DFT results

r²SCAN run on diamond-cubic Ge (Fd-3m) (remark: without LO-TO splitting) finished: highest optical phonon frequency at Γ = 295 1/cm; vs lab value: highest zone-centre phonon 300.7 cm⁻¹ (diamond, single crystal, 298 K, Raman scattering)
MACE-MPA-0 (machine-learned potential) run on FeCoCuPb (F-43m, #216) (remark: without LO-TO splitting) finished: highest optical phonon frequency at Γ = 166 1/cm
GGA-PBEsol run on Pd2AgLi (Fm-3m, #225) (remark: without LO-TO splitting) finished: highest optical phonon frequency at Γ = 337 1/cm
r²SCAN run on NbTeSe, sheet (remark: without LO-TO splitting) finished: highest optical phonon frequency at Γ = 262 1/cm
GGA-PBE run on rock-salt TiC (Fm-3m) (remark: without LO-TO splitting) finished: highest optical phonon frequency at Γ = 515 1/cm
Tersoff (force field) run on ordered Ge0.75Si0.25 (P3m1, #156), -1.5% uniaxial strain along [0001] (remark: without LO-TO splitting) finished: highest optical phonon frequency at Γ = 437 1/cm
PET-OMat-S (machine-learned potential) run on MgHgW2O8 (P2, #3) (remark: without LO-TO splitting) finished: highest optical phonon frequency at Γ = 830 1/cm
r2SCAN+rVV10 run on Ca2BiTaO6 (P4/mmm, #123) (remark: without LO-TO splitting) finished: highest optical phonon frequency at Γ = 785 1/cm